First-principles data

compound; symmetry; method; single-crystal elastic constant C33 [GPa]; single-crystal elastic constant C44 [GPa]; Hill-averaged Poisson ratio; longitudinal wave velocity of the polycrystalline aggregate [km/s]; isotropic aggregate V_S [km/s]; Debye temperature from elastic constants [K]
Cu2SrMg; #194; DFT-PBEsol; 58.94; 15.78; 0.314; 3.859; 2.008; 237.8